Simulation summary

At the transition-state theory on ωB97M-V//r2SCAN+rVV10 level, the reaction N-H* + MoO2Cl2 → N-MoO2Cl* + HCl on aminated monoclinic HfO2(001), with 3.8 bridging NH2 and 3.8 bridging OH per nm² (1.06 nm² cell, gas at 10 Pa) (remark: not checked against measurements; the slab has a lower form) shows an E<sub>a</sub>,des of the gaseous product at 250 °C (Arrhenius) of 0.48 eV and a base-10 logarithm of the product desorption rate constant in s⁻¹ at 250 °C of 11.1.